When LaCrO3 (R-3c) is calculated with r2SCAN+U (remark: without scattering by spins), the κ_ph,a (600 K, r2SCAN+U BTE) is 1.96 W/m-K, the κ_lat,b (600 K, BTE, r²SCAN+U) is 1.96 W/m-K, the lattice thermal conductivity along the c axis at 600 K (BTE, r2SCAN+U) is 2.49 W/m-K, the largest eigenvalue of κ_lat (r2SCAN+U, phonon BTE, T = 600 K) is 2.49 W/m-K and the average lattice thermal conductivity of the isotopically pure crystal at 600 K (BTE, r2SCAN+U) is 2.14 W/m-K.